First-principles data

Task: estimate the DFT (r2SCAN) result for an O atom (bonded to 3 In and 1 Ga; 2.88 Å from the defect) at an O vacancy holding one H (charge -1; as H on metal; the missing O was bonded to 3 Ga; nearest metals Ga at 1.9 Å, Ga at 2.4 Å, Ga at 2.5 Å, Ga at 2.7 Å and Zn at 3.4 Å) in amorphous InGaZnO4 (cooled at 3 K/ps) (remark: not checked against measurements; a learned potential made the glass; it may ionize in a larger cell; metals trap two of the electrons, and in HSE06 such forms are almost never as stable as charge +1; without the cell's charged background, about 0.2 eV higher per unit of positive charge; with the core hole its sign may differ).
Answer: O 1s binding energy shift in the initial-state approximation, relative to the O mean in the pristine film 0.71 eV and initial-state O 1s core-level binding energy shift relative to the same atom in the defect-free structure -0.16 eV